Simulation summary

compound, space group, method, result
SnPd5Sb, No. 123, r²SCAN, Drude plasma frequency 4.40 eV; root-mean-square Fermi velocity 5.84 ×10⁵ m/s; interconnect figure of merit ρλ 15.8 ×10⁻¹⁶ Ω m²; lowest Drude plasma frequency 4.17 eV; maximum Drude plasma frequency 4.83 eV; figure of merit ρλ along the optimal transport axis 14.0 ×10⁻¹⁶ Ω m²
LaSeO3F, No. 14, HSE, theoretical VBM–CBM gap 5.4 eV
RhInSr2O6, No. 14, r²SCAN, occupation n_5s per In atom 0.5; In 5s-band center vs. VBM (occupied states) -6.21 eV; occupation n_5p per In atom 0.7; In 5p-band center vs. VBM (occupied states) -4.12 eV; occupation n_4d per Rh atom 6.6; Rh 4d-band center vs. VBM (occupied states) -4.28 eV
BiPd6Cr, No. 123, r²SCAN, average QTAIM atomic volume of Cr 11.1 Å^3; average QTAIM atomic volume of Pd 16.4 Å^3; average QTAIM atomic volume of Bi 18.3 Å^3
VLaO4, No. 88, r²SCAN, average partial charge on lanthanum by Bader partitioning 2.28 e; average partial charge on vanadium by Bader partitioning 2.29 e; average partial charge on oxygen by Bader partitioning -1.14 e
Sn2Ga3RuY3, No. 189, r²SCAN, electric field gradient Vzz at Ga -12.0 ×10²¹ V/m²; asymmetry parameter of the electric field gradient at Ga 0.04; absolute value of the nuclear quadrupole coupling constant of gallium 49.6 MHz; highest NQR transition frequency for Ga 24.8 MHz; electric field gradient Vzz at Sn -15.2 ×10²¹ V/m²; asymmetry parameter of the electric field gradient at Sn 0.00
Tl2HCl3, No. 2, r²SCAN+rVV10, volume 28 Å^3/atom
La3Ni2Rh2As4, P-3m1, r²SCAN, interband ε2 averaged over 800–2500 nm 22